Formula	Symmetry	System	Theory	E_form [eV]
LaAsO4	I41/a, tetragonal	neutral vacancy on the O sublattice (VO), O-rich	r2SCAN meta-GGA	3.03